According to r²SCAN+U, MoY3O6 (R-3) has an elastic stiffness constant C11 of 258 GPa, an elastic stiffness constant C12 of 105 GPa, an elastic stiffness constant C13 of 129 GPa, an elastic stiffness constant C33 of 198 GPa, an elastic stiffness constant C44 of 59.8 GPa and an elastic stiffness constant C14 of -0.4 GPa. At the r²SCAN shifted to the HSE06 gap level, 27R-SiC (R3m) shows an E_onset (direct absorption, α = 1/μm) of 4.82 eV, a calculated absorption onset relative to the band gap of 1.90 eV, an E_onset (direct absorption, α = 10/μm) of 5.40 eV, a direct optical absorption coefficient α at λ = 589 nm of 0.00 per μm and a limiting efficiency of a 0.5-micrometre-thick solar cell based on the direct absorption spectrum of 0.0 %. At the r²SCAN level, Ga7In (I4/mmm) shows a Ga–Ga nearest-neighbor distance of 2.83 Å and a NN In–Ga separation of 2.83 Å. At the r²SCAN level, Zn2Sr2AsP2 (C2/m) shows a NN Zn–P separation of 2.43 Å, an As–As nearest-neighbor distance of 2.48 Å and a NN Sr–P separation of 3.03 Å. According to r²SCAN+rVV10, MnZn4Se5 (I-4) has a ΔE to next VB (same spin) of 0.00 eV. At the r²SCAN level, Ag3Ti (P4/nmm) shows a mean Bader basin volume V_Bader of Ti of 14.0 Å³ and a mean Bader basin volume V_Bader of Ag of 18.1 Å³. At the r²SCAN level, Ga3RhNi2Ti3 (P-62m) shows a cell volume per atom of 14.0 Å³ per atom. According to r²SCAN, PdMn2Te4 (C2/m) has a size of the Pd NMR quadrupolar coupling C_Q of 11.9 MHz and a position of the highest-frequency peak in the palladium NQR spectrum of 3.48 MHz. According to r²SCAN+U+rVV10, CsWCl6 (C2/c) has a largest magnetic moment from the spin density integrated over an atomic sphere of 0.64 μB, a mean spin splitting ⟨ΔE_s⟩ of the filled bands (topmost 1 eV) of 0.058 eV, a mean spin splitting ⟨ΔE_s⟩ of the empty bands (lowest 1 eV) of 0.032 eV and an energy difference E_non-AM − E_AM between the most stable non-altermagnetic and altermagnetic orders of 0.2 meV per magnetic atom. At the r²SCAN level, SnZnNi6 (P-6m2) (remark: metallic, and in good metals electrons carry most of the heat) shows a ratio of bulk modulus to shear modulus of 2.45, a longitudinal elastic wave velocity (v_l) of 5.50 km/s, a shear wave velocity of 2.83 km/s, a mean sound speed of 3.17 km/s, a Debye temperature T_D of 413 K and a κ_ph,min of 1.2 W/m·K. According to r²SCAN, Ir4CuAl5 (P4/mmm) has a ρλ along the worst axis of 30.7 ×10⁻¹⁶ Ω m². According to r²SCAN+rVV10 shifted to the HSE06 gap, Na2BaCaBr6 (R3) has a n_⊥c (λ = 589 nm) of 1.76 and a refractive index at 589 nm for light polarized along c of 1.75. According to r²SCAN+rVV10, C13H22N2O2 (P-1) has a mean Bader basin volume V_Bader of C of 7.6 Å³, a mean Bader basin volume V_Bader of H of 6.3 Å³, a mean Bader basin volume V_Bader of O of 17.3 Å³ and a mean Bader basin volume V_Bader of N of 13.6 Å³. According to r²SCAN+rVV10, C2H4Li2N2O6S (P21/c) has an elastic stiffness constant C44 of 14.3 GPa, an elastic stiffness constant C55 of 19.3 GPa, an elastic stiffness constant C66 of 23.1 GPa, an elastic stiffness constant C15 of 6.7 GPa, an elastic stiffness constant C25 of 4.2 GPa and an elastic stiffness constant C35 of 2.2 GPa. At the r²SCAN level, VNa3O3S (R3c) shows a size of the V NMR quadrupolar coupling C_Q of 6.13 MHz, a position of the highest-frequency peak in the vanadium NQR spectrum of 1.31 MHz, an EFG V_zz (O) of -1.46 ×10²¹ V/m², an EFG asymmetry parameter η at the O site of 0.78, a size of the O NMR quadrupolar coupling C_Q of 0.902 MHz and a position of the highest-frequency peak in the oxygen NQR spectrum of 0.247 MHz. According to r²SCAN, cubic ZrMgF6 has an average electron effective mass of 12.00 m_0. At the r²SCAN level, Sc2MnGe2 (P4/mbm) shows a log-log slope of magnetic moment versus volume of 0.72 and a bulk modulus of 87.8 GPa. At the r²SCAN+rVV10 level, GaAg2TeSe4 (P1) shows an interband ε_2 at 0.5 eV of 4.3, an interband ε_2 at 0.75 eV of 14, an interband ε_2 at 1 eV of 7.8, an interband ε_2 at 1.25 eV of 3.2, an interband ε_2 at 1.5 eV of 3.2 and an interband ε_2 at 2 eV of 6.6. According to r²SCAN, NiMgSi3 (Cmmm) has a NN Ni–Si separation of 2.22 Å and a NN Mg–Ni separation of 2.90 Å. According to r²SCAN, CoPuC2 (Amm2) has a largest magnetic moment from the spin density integrated over an atomic sphere of 4.48 μB. According to r²SCAN, Zn2Au2Pt (Cmmm) has an interband ε_2 at 0.5 eV of 36, an interband ε_2 at 0.75 eV of 19, an interband ε_2 at 1 eV of 24, an interband ε_2 at 1.25 eV of 23, an interband ε_2 at 1.5 eV of 18 and an interband ε_2 at 2 eV of 12. According to r²SCAN+rVV10, UPbRb2Te4 (P2/m) has a per-atom electron population of the occupied Rb(4p) states of 6.0, a band center ε_4p − E_VBM of occupied Rb states of -11.44 eV, a per-atom electron population of the occupied Pb(6s) states of 2.0, a band center ε_6s − E_VBM of occupied Pb states of -7.31 eV, a per-atom electron population of the occupied Pb(6p) states of 1.8 and a per-atom electron population of the occupied U(6d) states of 2.4. According to HSE, Zn4PbSiTeO10 (Pnma) has a calculated minimum vertical gap between the valence and conduction bands of 4.10 eV, a calculated band gap with SOC of 4.06 eV and a calculated SOC-corrected minimum direct gap of 4.06 eV. According to r²SCAN shifted to the HSE06 gap with spin–orbit coupling, AcYK2Te4 (P2/m) has a RI (long-wavelength limit) of 2.41, an electronic dielectric constant of 5.82, a n(589 nm) of 2.69, a double refraction at long wavelengths of 0.150, a birefringence value (Δn) at λ = 589 nm of 0.272 and an E_onset (direct absorption, α = 1/μm) of 2.50 eV. At the r²SCAN+U+rVV10 level, Cu2Mg2(PO4)2(OH)2·5H2O (C2/c) shows an energy above the hull (EAH) of 0.0 meV atom⁻¹ and a volumetric mass density of 2.85 g/cm^3. In the lab, Cu2Mg2(PO4)2(OH)2·5H2O (C2/c) shows a density of 2.74 g/cm³ (nissonite, calculated from unit cell, X-ray). According to r²SCAN+rVV10, TiCe2Tl2S6 (C2/m) has an energy above the hull (EAH) of 85 meV atom⁻¹, a cohesive energy of 4.91 eV atom⁻¹, a volumetric mass density of 5.16 g/cm^3 and a formation energy with SOC of -1.536 eV atom⁻¹. At the r²SCAN level, Sn4Rh2Sr3 (C2/m) shows a B_0 of 53 GPa. According to HSE, Pt2SnO6 (C2/m) has a calculated energy band gap of 3.26 eV. According to r²SCAN+rVV10, Ba3Na3Sb2As (P-62m) has an enthalpy of formation of -1.06 eV atom⁻¹. According to r²SCAN, In8Ag3Y3 (Immm) has an absorption cross section per unit volume of a small sphere in water from 400 to 700 nm of 12 μm²/μm³ and an absorption cross section per unit volume of a small sphere in water from 700 to 1350 nm of 3.6 μm²/μm³. At the r²SCAN level, PdCo5 (C2/m) shows a bare plasma frequency ω_pl of 6.57 eV, a v_F,rms of 4.95 ×10⁵ m/s, a ρ·λ of 7.70 ×10⁻¹⁶ Ω m², a minimum plasma frequency of 6.35 eV, a maximum plasma energy ħω_p of 6.78 eV and a best-axis ρλ of 7.21 ×10⁻¹⁶ Ω m². At the r²SCAN level, Mg3Ca2Sr2 (Cmmm) shows an interband ε_2 at 0.5 eV of 60, an interband ε_2 at 0.75 eV of 25, an interband ε_2 at 1 eV of 20, an interband ε_2 at 1.25 eV of 12, an interband ε_2 at 1.5 eV of 7.3 and an interband ε_2 at 2 eV of 8.2.